First-principles data

With HISS, we obtain for a-InGaZnO (In:Ga:Zn = 5:1:6) with one O atom replaced by N (original O-site coordination: Ga, Zn and In at 1.82, 1.85 and 2.06 Å, respectively) (remark: a learned potential made the glass; not checked against measurements, and a related check on crystals missed; a single hole may be bound too weakly; one site in one model) an effective correlation energy U of 0.17 eV.
Calculations on the third transition state in the aqueous cleavage of the Si-H bond of Si(OH)3-H by acid hydrolysis with H3O⁺ (3 further explicit waters, etchant at 1 mol/L, associative path; at this point: Si-H breaks and 2 H transfers) with B3LYP-D4/C-PCM yield a Si-H distance (bond to the leaving group) of 1.715 Å and a magnitude of the imaginary frequency of 659 cm-1.
With DD-RSH-CAM, we obtain for an interstitial Ru atom in ZrSiO4 (zirconium orthosilicate) (#141) (remark: a lower state may be missing; this method missed its lab check on levels) a zero phonon line (hole capture at charge +1) of 5.11 eV, a relaxation energy (hole capture at charge +1) of 1.85 eV, a mean phonon energy (hole capture at charge +1) of 62 meV, a lower bound on the Huang Rhys factor (hole capture at charge +1) of 30.1, a classical barrier to nonradiative capture (hole capture at charge +1) of 1.43 eV and an emission peak if radiative (hole capture at charge +1) of 3.25 eV.
Calculations on Si–N bond cleavage in Si(CH3)2(NH2)-NHSiH3 (a cluster model of SiCN) by H2F3⁻ in aqueous solution (extra explicit waters: 3, etchant: 1 M, mechanism: associative) with ωB97M-V/C-PCM//B3LYP-D4 (remark: this method missed its lab check) yield a Gibbs energy of the reactant complex relative to the separated reactants (25 °C) of 11.5 kJ/mol, a Gibbs energy of the first transition state relative to the separated reactants (Si-F forms and H transfer, 25 °C) of 34.3 kJ/mol, a Gibbs energy of the first intermediate relative to the separated reactants (adduct, 25 °C) of -14.6 kJ/mol, a Gibbs energy of the second transition state relative to the separated reactants (H transfer, 25 °C) of 40.4 kJ/mol, a Gibbs energy of the second intermediate relative to the separated reactants (adduct, 25 °C) of 8.6 kJ/mol and a Gibbs energy of the third transition state relative to the separated reactants (Si-F forms, 25 °C) of 40.4 kJ/mol.